Within PBEsol, Pd4La2MgLi3 in C222 (remark: doubtful) is found to have a mixing enthalpy with respect to I4/mmm Mg2LaPd2 and I4/mmm Li2LaPd2 of -12.26 meV/atom.